DFT results

| Crystal | Case | Theory | Remark | Result |
|---|---|---|---|---|
| scission of surface-bound CH2NH into surface-bound CH2 and NH on Mo(321) | - | r2SCAN+rVV10//rev-vdW-DF2 | the same calculation in rev-vdW-DF2 missed its lab check | activation barrier from the adsorbed reactant 0.68 eV; energy of the transition state relative to the gas-phase reactant -2.28 eV |
| dissociation of adsorbed CHNH into adsorbed CNH and H on Mo/Si-terminated tetragonal MoSi2(110) | - | rev-vdW-DF2 | this method missed its lab check; a much lower path may exist | activation barrier from the adsorbed reactant 1.59 eV |
| reaction Rh(EtCp)(cod)* → Rh(cyclo[C(CHCH3)CHCHCHCH])(cod)* + H* on Rh(111) precovered with 1.3 (EtCp) per nm² | 1.57 nm² cell, cod: 1,5-cyclooctadiene | RPBE//rev-vdW-DF2 | the reactant is unbound in this method, so this means little | activation barrier from the adsorbed reactant 1.23 eV |
| surface reaction Al(N(CH3)2)F(ads) → Al(N(CH3)2)(ads) + F(ads) on Al3Ti(110) with Al termination | - | rev-vdW-DF2 | this method missed its lab check | activation barrier from the adsorbed reactant 1.01 eV |